Within HSE06 hybrid DFT, Cu on Sn's site in α-SnO (P4/nmm) (remark: this charge state isn't settled) is found to have a closest copper–oxygen distance, charge state -1 of 2.14 Å and an off-center displacement of Cu (charge state -1) of 0.40 Å.
Within r2SCAN meta-GGA, N on Si's site in beta-Si3N4 (P63/m) (charge -3) (remark: such values missed their lab check; the frozen core may make Si's shifts 10 to 20% too large) is found to have an initial-state Si 2p core-level shift ΔEB with respect to the perfect crystal for the atom at 2.3 Å from the defect centre of -1.95 eV, an initial-state Si 2p core-level shift ΔEB with respect to the perfect crystal for the atom at 2.6 Å from the defect centre of -1.60 eV, an initial-state Si 2p core-level shift ΔEB with respect to the perfect crystal for the atom at 2.7 Å from the defect centre of -1.31 eV, an initial-state Si 2p core-level shift ΔEB with respect to the perfect crystal for the atom at 2.8 Å from the defect centre of -1.64 eV, an initial-state Si 2p core-level shift ΔEB with respect to the perfect crystal for the atom at 3.2 Å from the defect centre of -2.35 eV and an initial-state Si 2p core-level shift ΔEB with respect to the perfect crystal for the atom at 3.4 Å from the defect centre of -2.38 eV.